{"compound": "reaction Cu(dmap)2* → Cu(dmap)* + dmap* on Al-terminated θ-CuAl2(001) precovered with 2.7 C2H5 per nm²", "system": "1.83 nm² cell, dmap: 1-dimethylamino-2-propoxide", "method": "harmonic transition-state theory on r2SCAN+rVV10//rev-vdW-DF2", "remark": "the same calculation in rev-vdW-DF2 missed its lab check on clean surfaces' barriers; the saddle has no imaginary mode on a rigid slab; the surface itself rearranges; may be too fast, as any rise to the separated fragments isn't counted", "decadic logarithm of the reactive sticking coefficient at 300 °C in the absence of blocking by the layer": 0.0}
{"compound": "RuH2(PF3)4* → RuH2(PF3)3* + PF3* on Al-terminated RuAl(100)", "method": "harmonic transition-state theory on r2SCAN+rVV10//rev-vdW-DF2", "remark": "the same calculation in rev-vdW-DF2 missed its lab check on barriers; only an estimate, as no saddle converged", "log10 of the fraction of gas-phase collisions with the surface that lead to reaction at 300 °C": -1.0}
{"compound": "dissociation of AlH(CH3)2* into AlH(CH3)* and CH3* on the Al/Sc-terminated Al3Sc(111) surface precovered with 10.3 Sc atoms per nm²", "system": "in-plane cell area 1.16 nm²", "method": "harmonic transition-state theory on optB88-vdW//rev-vdW-DF2", "remark": "the same calculation in rev-vdW-DF2 missed its lab check on clean surfaces' barriers; the program warned about an electronic state; further bonds break past the saddle", "log10 of the fraction of gas-phase collisions with the surface that lead to reaction at 300 °C": 0.0}
{"compound": "reaction Rh(CH2CHCHCH2)(Cp)* → Rh(CH2CHCHCH2)* + (Cp)* on Rh(111) precovered with 5.7 NH per nm²", "system": "in-plane cell area 1.57 nm²", "method": "harmonic transition-state theory on rev-vdW-DF2", "remark": "this method missed its lab check on clean surfaces' barriers; may be too fast, as any rise to the separated fragments isn't counted", "decadic logarithm of the reactive sticking coefficient at 300 °C in the absence of blocking by the layer": 0.0}
{"compound": "reaction Mo((CH3)3CN)2(N(CH3)2)2* → Mo((CH3)3CN)2(N(CH3)2)* + N(CH3)2* on Mo(321) precovered with 1.8 (CH3)3CN per nm²", "system": "in-plane cell area 1.67 nm²", "method": "harmonic transition-state theory on rev-vdW-DF2", "remark": "this method missed its lab check on clean surfaces' barriers; may be too fast, as any rise to the separated fragments isn't counted", "decadic logarithm of the reactive sticking coefficient at 300 °C in the absence of blocking by the layer": 0.0}
{"compound": "splitting of surface-bound N2H4 into surface-bound NH2NH and one H adatom on Ru(10-15) with C6H5C2H5 preadsorbed at an areal density of 1.8 nm⁻²", "system": "1.69 nm² cell, PhEt: ethylbenzene", "method": "harmonic transition-state theory on rev-vdW-DF2", "remark": "this method missed its lab check on clean surfaces' barriers; any barrier to entering the layer is left out", "decadic logarithm of the reactive sticking coefficient at 300 °C in the absence of blocking by the layer": 0.0}
{"compound": "elementary step SiH4* → SiH3* + H* on the Si termination of tetragonal MoSi2(112) at 4.8 nm⁻² Cl precoverage", "system": "in-plane cell area 1.24 nm²", "method": "harmonic transition-state theory on r2SCAN+rVV10//rev-vdW-DF2", "remark": "the same calculation in rev-vdW-DF2 missed its lab check on clean surfaces' barriers; the saddle has no imaginary mode on a rigid slab; any barrier to entering the layer is left out", "decadic logarithm of the reactive sticking coefficient at 300 °C in the absence of blocking by the layer": -2.6}
{"compound": "SiHCl3* dissociation into SiHCl2* and Cl* on Si-terminated NbSi2(10-12) with 11.7 preadsorbed F atoms per nm²", "system": "in-plane cell area 1.53 nm²", "method": "harmonic transition-state theory on r2SCAN+rVV10//rev-vdW-DF2", "remark": "the same calculation in rev-vdW-DF2 missed its lab check on clean surfaces' barriers; the layer has a lower arrangement that the search missed; the barrier may be too high, as the path starts above the reactants' lowest state; the surface itself rearranges; counts from the reactant's rearranged layer; the top may be too high, as its layer is in a higher form than the reactant's; may include a further rebuilding of the surface", "decadic logarithm of the reactive sticking coefficient at 300 °C in the absence of blocking by the layer": -15.8}
{"compound": "the reaction IrCl(CO)3* → Ir(CO)3* + Cl* on Al/Ir-terminated IrAl(110) precovered with 5.9 Cl per nm²", "system": "1.02 nm² cell", "method": "harmonic transition-state theory on RPBE//rev-vdW-DF2", "remark": "the layer rearranges into a higher form than its reference, and a lower one may exist; the barrier may be far too high, as the top wasn't joined to the reactant; no saddle, as the path falls straight to the products; may be too fast, as any rise to the separated fragments isn't counted", "decadic logarithm of the reactive sticking coefficient at 300 °C in the absence of blocking by the layer": -11.8}
{"compound": "NiCl2(ads) → NiCl(ads) + Cl(ads) over Cl-precovered (6.9 per nm²) Ni/Si-terminated NiSi(111)", "system": "in-plane cell area 1.16 nm²", "method": "harmonic transition-state theory on rev-vdW-DF2", "remark": "this method missed its lab check on clean surfaces' barriers; the saddle has no imaginary mode on a rigid slab; the layer rearranges into a higher form than its reference, and a lower one may exist", "decadic logarithm of the reactive sticking coefficient at 300 °C in the absence of blocking by the layer": 0.0}
{"compound": "reaction Al(C2H5)3* → Al(C2H5)2* + C2H5* on Al/Rh-terminated RhAl(110) precovered with 3.0 PF3 per nm²", "system": "in-plane cell area 1.01 nm²", "method": "harmonic transition-state theory on r2SCAN+rVV10//rev-vdW-DF2", "remark": "the same calculation in rev-vdW-DF2 missed its lab check on clean surfaces' barriers; the layer rearranges into a higher form than its reference, and a lower one may exist; may be too fast, as any rise to the separated fragments isn't counted", "decadic logarithm of the reactive sticking coefficient at 300 °C in the absence of blocking by the layer": 0.0}
{"compound": "the reaction Ir(CH2CHCHCH2)(Cp)* → Ir(cyclo[CCHCHCHCH])(CH2CHCHCH2)* + H* on Ir(111) precovered with 7.4 O per nm²", "system": "1.61 nm² cell", "method": "harmonic transition-state theory on RPBE//rev-vdW-DF2", "remark": "any barrier to entering the layer is left out; may be too fast, as any rise to the separated fragments isn't counted", "decadic logarithm of the reactive sticking coefficient at 300 °C in the absence of blocking by the layer": -12.6}
{"compound": "reaction Co(EtCp)2* → Co(EtCp)* + (EtCp)* on Si-terminated CoSi2(111) precovered with 4.7 I per nm²", "system": "in-plane cell area 1.49 nm²", "method": "harmonic transition-state theory on RPBE//rev-vdW-DF2", "remark": "DFT didn't follow the whole path; may be too fast, as any rise to the separated fragments isn't counted", "decadic logarithm of the reactive sticking coefficient at 300 °C in the absence of blocking by the layer": -31.4}
{"compound": "reaction Ti(N(CH3)2)3(Cp)* → Ti(N(CH3)2)3* + (Cp)* on Si-terminated C54-TiSi2(111) precovered with 7.7 CH3 per nm²", "system": "in-plane cell area 1.82 nm²", "method": "harmonic transition-state theory on r2SCAN+rVV10//rev-vdW-DF2", "remark": "the same calculation in rev-vdW-DF2 missed its lab check on clean surfaces' barriers; the surface itself rearranges; only an estimate, as no saddle converged; may be too fast, as any rise to the separated fragments isn't counted", "decadic logarithm of the reactive sticking coefficient at 300 °C in the absence of blocking by the layer": -19.5}
{"compound": "Me-amd* + BH2* formation from BH2N(C(CH3)(NCH3))(CH3)* on a (111)-oriented Cu surface", "system": "Me-amd: N,N'-dimethylacetamidinate", "method": "harmonic transition-state theory on r2SCAN+rVV10//rev-vdW-DF2", "remark": "the same calculation in rev-vdW-DF2 missed its lab check on barriers", "log10 of the fraction of gas-phase collisions with the surface that lead to reaction at 300 °C": -0.2}
{"compound": "reaction AlI3* → AlI2* + I* on Al-terminated γ-TiAl(110) precovered with 17.5 F per nm²", "system": "in-plane cell area 1.37 nm²", "method": "harmonic transition-state theory on rev-vdW-DF2", "remark": "this method missed its lab check on clean surfaces' barriers; the layer has a lower arrangement that the search missed; the surface itself rearranges; the layer rearranges into a lower form than its reference; the search may have missed a lower arrangement of the layer; may include a further rebuilding of the surface; the path may rise further; any barrier to entering the layer is left out; only an estimate, as no saddle converged; may be too fast, as any rise to the separated fragments isn't counted", "decadic logarithm of the reactive sticking coefficient at 300 °C in the absence of blocking by the layer": -0.2}
{"compound": "reaction TiCpCl3* → Ti(cyclo[CCHCHCHCH])Cl3* + H* on Al-terminated Al3Ti(110) precovered with 17.1 H per nm²", "system": "in-plane cell area 1.4 nm²", "method": "harmonic transition-state theory on RPBE//rev-vdW-DF2", "remark": "the surface itself rearranges; the layer rearranges into a higher form than its reference, and a lower one may exist; the search may have missed a lower arrangement of the layer; any barrier to entering the layer is left out; may be too fast, as any rise to the separated fragments isn't counted", "decadic logarithm of the reactive sticking coefficient at 300 °C in the absence of blocking by the layer": -18.0}